optB88-vdW gives L12 FePd3 a magnetic moment per atom of 1.04 μB/atom. When it is measured, the saturation moment per atom is 1 μB (Cu3Au type, approximate value).

LDA gives monoclinic PtCrO2 in C2/m, monoclinic (uniaxially strained by +2.4% along [001]) a magnetic moment per atom of 0.00 μB/atom.

HSE06 predicts that monoclinic NaFe2S4 in P2/m, monoclinic has a magnetic moment per atom of 0.43 μB/atom.

PBEsol gives a free-standing 2D crystal of W2VS4Se2 a magnetic moment per atom of 0.00 μB/atom.